* α-Al2O3(0001), hydroxylated, 15.3 bridging OH groups/nm², reaction O-H* + Si2H6 → O-SiH3* + SiH4 (first ligand exchange), 1.37 nm² cell: rev-vdW-DF2//r2SCAN+rVV10 (remark: r2SCAN+rVV10 missed its lab check on barriers; a lower path may exist) ΔE‡ (from the adsorbed state) 1.49 eV, apparent barrier referenced to separated reactants 1.13 eV, E_a,rev (from adsorbed products) 0.88 eV, energetic span of the reaction path, desorption included (largest rise from any state to a later one) 1.49 eV
* Mn–Hg pair (neutral atoms, isolated), lowest electronic state found, spin-unrestricted: scalar-relativistic LDA (remark: unlike r2SCAN's) net number of unpaired electrons at 1.5 Å 3, net number of unpaired electrons at 1.6 Å 3
* gaseous SnH(NMe2)2⁻, singlet, anion of: bis(dimethylamido)hydridotin: ωB97X-D3(BJ) zero-point vibrational energy 4.547 eV
* N vacancy near the interface of Si3N4 on the polar faces of GaN, 1.2 Å into the amorphous Si3N4 from interface 1, the Ga face, (0001), of GaN against Si3N4, total charge +1, reaction: the N vacancy + H2 → 2 H on its cations: HSE06 + transition-state theory with a kT/h prefactor (remark: one path at one site in one model; not checked against measurements) log10 of the ZPE-corrected forward rate constant in s⁻¹ at 125 °C 7.1, log10 of the ZPE-corrected forward rate constant in s⁻¹ at 400 °C 9.7, log10(k_reverse [s⁻¹]) at 125 °C, incl. ZPE -15.8, log10(k_reverse [s⁻¹]) at 400 °C, incl. ZPE -3.9